VSiC2 (P3m1, No. 156), bismuth dopant on a silicon site (Bi_Si) (site 2 of 3), 1 in every 12 substituted
functional: r²SCAN
density of states within about 0.4 eV of the Fermi energy: 0.359 states/eV per atom

orthorhombic SiSe2 (Ibam, No. 72), copper dopant on a silicon site (Cu_Si), 1 in every 12 substituted
functional: r2SCAN+D3(BJ)
ΔE_sub: 3.11 eV

ordered GaTe0.5S0.5 (P-3m1, No. 164)
functional: r2SCAN+D3(BJ)
effective mass of electrons: 0.21 m_0

Au9CuIn2 (P4/mmm, No. 123), cobalt dopant on a gold site (Co_Au) (site 4 of 4), 1 in every 18 substituted
functional: r²SCAN
density of states within about 0.4 eV of the Fermi energy: 0.314 states/eV per atom
near-EF spin polarization: -4.98 %
largest on-site spin moment: 1.951 Bohr magnetons

CsInBr2 (C2/c, No. 15)
functional: HSE06
remark: doubtful: it relaxed to a cell whose proportions differ from the given one's by over 8%
average volume per atom: 45.4 Å3/atom

(001)-oriented ordered Hf0.4Zr0.6N surface (I4/mmm, No. 139), 11.3 Å thick
functional: r²SCAN
remark: doubtful
work function: 2.23 eV

Sn5STe4 (C2/m), neutral Sn vacancy (site 2 of 3), 30-atom cell, from the pure elements
functional: r²SCAN
remark: doubtful: the cells may differ in a second way, such as a distortion that only some of them made, so their differences needn't come from the stated change
energy of formation: 0.32 eV

(001)-oriented NiCu surface (C2/m, No. 12), 11.5 Å thick
functional: PBEsol
surface energy: 2.40 J/m²